Simulation summary

formula & symmetry & theory & calculated density [g/cm³] & formation energy with respect to competing phases [meV per atom] & E_coh [eV per atom] \\
\hline
TlSr2NbO6 & P21/c & r²SCAN & 6.74 & 1 & 5.50 \\
Lu2W3O12 & R-3c & r²SCAN & 5.07 & -5 & 6.75 \\